DFT results

At the DFT-LDA level, Ni$_4$Sn$_5$Ge$_3$ [P$\bar{4}$3m] (+0.8% [001] uniaxial strain) shows a volume of 18 Å³/atom.